r2SCAN meta-GGA run on cubic CsMnF3 in Pm-3m finished: elastic shear modulus = 33 GPa, Young modulus = 86 GPa
r²SCAN+rVV10 run on Na4TiS4 in P-42_1c finished: elastic shear modulus = 6.5 GPa, Young modulus = 18 GPa
r2SCAN meta-GGA run on Ti5SnC3S in R3m finished: elastic shear modulus = 125 GPa, Young modulus = 302 GPa
r²SCAN+rVV10 run on Th2N2Te in I4/mmm finished: elastic shear modulus = 45 GPa, Young modulus = 115 GPa
r2SCAN meta-GGA run on NaLaGe in P-62m finished: elastic shear modulus = 31 GPa, Young modulus = 75 GPa
DFT (PBE) run on alpha-VIr in Cmmm finished: elastic shear modulus = 117.3 GPa, Young modulus = 308 GPa
r2SCAN meta-GGA run on GdWRu4Si3 in P4/nmm finished: elastic shear modulus = 100 GPa, Young modulus = 256 GPa
r²SCAN+rVV10 run on LiAl(CO3)2 in C2/c finished: elastic shear modulus = 54 GPa, Young modulus = 134 GPa